We ran PBE+D3(BJ) on neutral fluorine at an interstitial site in ordered WS$_{1.5}$Se$_{0.5}$ (space group #156) (24-atom cell) and found that its largest shift of a host atom is 0.961 Å.
We ran MACE-MPA-0 (machine-learned potential) on BaNbSbO6 (space group P312) (remark: doubtful: the cell and its end members may not have kept one structure) and found that its energy of mixing from BaSb2O6 and BaNb2O6 in the P-31m structure is 31.84 meV/atom.